Simulation summary

r2SCAN meta-GGA run on amorphous InGaZnO4 cooled from the melt at 270 K/ps, O atom (bonded to 2 In and 1 Ga at 1.82 to 2.20 Å), pristine structure from quench run 2 (remark: such values missed their lab check; a learned potential made the glass) finished: electric quadrupole coupling constant C_Q of the O-17 nucleus = 5.56 MHz, EFG asymmetry parameter η = 0.45